DFT results

[RPBE//r2SCAN+rVV10] Si(001)-(2×1) with SB steps lacking rebonded edge atoms and H passivation away from the reaction site, reaction SiH2(g) → SiH2* (addition to dangling bonds; the Si atom bridges the two sites) at two neighbouring atoms of a step's edge (bare Si and bare Si), 4.73 nm² cell (remark: not checked against measurements; a structure isn't fully relaxed; its electronic state is in doubt; one of the step's bonds has already formed): adsorption energy before reaction (negative if bound) = -2.03 eV
[HSE06-D3(BJ)//r2SCAN+rVV10 with a ωB97M-V cluster correction] (100) surface of Si0.5Ge0.5 in the 2×1 reconstruction with one H at each end of every dimer, etch step H2O2(g) → H2O (near the surface, with no covalent bond to it) + O (on the site's neighbour Si and a further Ge), with the surface's Si-Ge parted (the first reaction of H2O2 near the Si-Si back bond of (*Ge)(*GeH)(*Si)SiH), at a site with one Si that starts bonded to Si at 2.36, Si at 2.36, Si at 2.39 and Ge at 2.41 Å, 1.22 nm² cell (remark: not checked against measurements; one random arrangement of the alloy): reactant adsorption energy (negative if bound) = -0.29 eV, product energy relative to the separated reactants = -4.26 eV
[HSE06-D3(BJ)//r2SCAN+rVV10 with a ωB97M-V cluster correction] Ge(100)-(2×1), with one OH and one H on each dimer, and every OH on the same side of the row, reaction O-H* + Hf(NEtMe)4 → O-Hf(NEtMe)3* + HNEtMe (first ligand exchange), 1.28 nm² cell (remark: not checked against measurements; crowded by its periodic images): adsorption energy before reaction (negative if bound) = -1.47 eV
[rev-vdW-DF2//r2SCAN+rVV10] bare (001) surface of monoclinic WO3, ligand transfer O* + NbF5 → O-NbF4* + F*, which hands F to a top W atom (originally bonded to 5 O), 1.08 nm² cell (remark: not checked against measurements): adsorption energy before reaction (negative if bound) = -1.26 eV, energy of reaction at the most stable site found, referenced to the separated reactants = -0.54 eV
[HSE06-D3(BJ)//r2SCAN+rVV10] amorphous SiO2 with a surface OH density of 4.1 nm⁻², etch step (*O)3SiF + PF3(g) → (*O)2SiF2 + *OPF2 (PF3 breaking the Si-O back bond), at the Si that starts bonded to F at 1.58, O at 1.60, O at 1.61 and O at 1.63 Å, whose 1.63 Å bond breaks, 1.45 nm² cell (remark: not checked against measurements; one patch of a glass that a learned potential made; one site of one small amorphous model; the reference surface relaxed to a lower form; the surface is metastable, as it has a lower form): reactant adsorption energy (negative if bound) = -0.44 eV, product energy relative to the separated reactants = -1.30 eV
[RPBE//r2SCAN+rVV10] hydroxylated monoclinic HfO2(-111) with 2.3 terminal and 2.3 bridging OH/nm², reaction O-H* + MoO2Cl2 → O-MoO2Cl* + HCl (first ligand exchange), 1.31 nm² cell (remark: not checked against measurements): adsorption energy before reaction (negative if bound) = -0.28 eV, overall reaction energy, from separated reactants to separated products = -0.12 eV, reaction energy for the lowest-energy site found, between separated reactants and separated products = -0.49 eV, reaction energy ΔE, separated reactants → adsorbed products (before desorption) = -0.05 eV, E_des of the gaseous product = -0.07 eV
[rev-vdW-DF2//r2SCAN+rVV10] 4H-SiC(0001) that is otherwise covered with H, reaction C2H4(g) → C2H4* (addition to dangling bonds; one C atom bonds to the bare site) at a bare Si atom, a neighbouring Si bears H, 0.98 nm² cell (remark: not checked against measurements): adsorption energy before reaction (negative if bound) = -0.20 eV, reaction energy from separated reactants to product = -0.83 eV